Calculated properties

We ran r2SCAN on Cd impurity in hexagonal WC (P-6m2, no. 187) (rich limits set by the pure elements or spontaneous vacancies, ignoring other compounds) (remark: this method missed its lab check; this route is in doubt) and found that its equilibrium activation energy Q for diffusion via C vacancies in the W-rich limit, measured from its lowest-energy site is 9.63 eV and its equilibrium activation energy for diffusion by the C vacancy mechanism, relative to its most stable site (C-rich limit) is 11.02 eV.
We ran optB86b-vdW on r2SCAN geometries on In impurity in cubic HfC (Fm-3m, no. 225) (rich limits set by the pure elements or spontaneous vacancies, ignoring other compounds) (remark: the same calculation in r2SCAN missed its lab check) and found that its equilibrium activation energy Q for diffusion via C vacancies in the Hf-rich limit, measured from its lowest-energy site is 3.54 eV and its equilibrium activation energy for diffusion by the C vacancy mechanism, relative to its most stable site (C-rich limit) is 7.24 eV.
We ran PBEsol on r2SCAN geometries on Ga impurity in hexagonal MoC (P-6m2, no. 187) (rich limits set by the pure elements or spontaneous vacancies, ignoring other compounds) (remark: the same calculation in r2SCAN missed its lab check) and found that its equilibrium activation energy Q for diffusion via C vacancies in the Mo-rich limit, measured from its lowest-energy site is 3.77 eV and its equilibrium activation energy for diffusion by the C vacancy mechanism, relative to its most stable site (C-rich limit) is 5.12 eV.